Simulation summary

Cd2Pb2SeTe3 (Fmm2), on the lattice of Cd2Hg2SeTe3; GGA-PBEsol; near-Fermi-level density of states (DOS, window half-width ≈ 0.2 eV) 0.259 states/eV per atom
K₂GeBr₆ (I4/m, #87); HSE; calculated lowest direct bandgap 2.219 eV; median photon energy of the optical transitions 8.889 eV
Ga₃NiLa (I4mm, #107); GGA-PBEsol; enthalpy of formation -0.66 eV per atom
InCs₃Br₆ (Fm3̄m, #225), cell parameters taken from Cs₃BiBr₆; HSE; calculated lowest direct bandgap 3.810 eV
Ir₅CrSc₆ (Immm, #71); r²SCAN; enthalpy of formation -0.98 eV per atom
VCa₂O₄ (Pbam, #55), spin-polarized, FM; r²SCAN; cell parameter a 5.672 Å; cell parameter along the b axis 9.242 Å; c 3.196 Å; density ρ 3.868 g/cc; average nearest-neighbour interatomic distance 2.045 Å
NiCo₂Fe (I4/mmm, #139); r²SCAN; mean atomic volume 11.0 A^3/atom
Pt₄LaSi (Cmmm, #65); GGA-PBEsol; optical reflectance for 589 nm light 61.20 %; RI at 589 nm 2.530; extinction coefficient k at 589 nm 3.691; extinction coefficient k at 193 nm 1.622; lowest optical phonon frequency at Γ (imaginary shown as negative) 50.79 cm-1
GeBiSbTe4 (Cm); rev-vdW-DF2; enthalpy of formation -0.13 eV per atom
Rh₃Fe (P6₃/mmc, #194); MACE-MPA-0 (machine-learned potential) (remark: not the ground state); mean atomic volume 13.8 A^3/atom
C6H4BrNO3 (P21/c), at 2 GPa; r²SCAN+rVV10; CBM effective mass 1.53 m_0
ZrHf₃S₅Te₃ (P3m1, #156); HSE (remark: doubtful: it includes the strain energy of another functional's geometry); enthalpy of formation -1.44 eV per atom
Cs₃SO₄H (P4̄3m, #215), +2% uniaxial strain parallel to [111]; r²SCAN; mean atomic volume 23.9 A^3/atom
Cu₂LuMg (Cmcm, #63); GGA-PBEsol; calculated bandgap 0.00 eV
Sn₄LiKCl₁₀ (I422, #97), at 1.5 GPa; r²SCAN; calculated bandgap 3.17 eV
ZnAu₄Hf (C2/m, #12); HSE; mean atomic volume 17.6 A^3/atom
InCr₂TaB₄ (Pmmm, #47); GGA-PBEsol; near-Fermi-level density of states (DOS, window half-width ≈ 0.2 eV) 0.482 states/eV per atom; Hill shear modulus 111.2 GPa; Hill-averaged Young's modulus 286.0 GPa; Poisson's ratio (Hill) 0.285; speed of sound (longitudinal, polycrystalline) 6.369 km/s; polycrystalline shear wave velocity 3.491 km/s
MnRh5Ga6 (Immm); GGA-PBEsol; density ρ 10.39 g/cc; average nearest-neighbour interatomic distance 2.542 Å; cell parameter a 4.198 Å; cell parameter along the b axis 5.962 Å; c 12.61 Å; average nearest-neighbor distance at the 8-coordinate Rh site 2.587 Å
Zn₃Cd₃SeTe₅ (P2/m, #10); r²SCAN; near-Fermi-level density of states (DOS, window half-width ≈ 0.4 eV) 0.288 states/eV per atom
SrMnGa (P4/nmm); HISS; total magnetic moment per atom 1.33 μB/atom
C₉H₅N (P1̄, #2); HSE06+D3(BJ); calculated lowest direct bandgap 3.888 eV; directionally averaged hole effective mass (harmonic mean) 3.055 m_0
Cu₂VGe (I4/mmm, #139); GGA-PBEsol; near-Fermi-level density of states (DOS, window half-width ≈ 0.2 eV) 0.846 states/eV per atom; Fermi-surface average of v_F 3.283 10⁵ m/s
Al₂La₆NO (Fm3̄m, #225); revTPSS (remark: doubtful: it includes the strain energy of another functional's geometry); enthalpy of formation -1.08 eV per atom
SnInO₃ (P3̄1m, #162), -0.8% (0001) biaxial strain; r²SCAN; cell parameter a 5.446 Å; c 6.645 Å; density ρ 5.478 g/cc; average nearest-neighbour interatomic distance 2.017 Å; shortest center-to-vertex distance in the O coordination polyhedron 1.981 Å; longest O–neighbour distance in the first coordination sphere 2.160 Å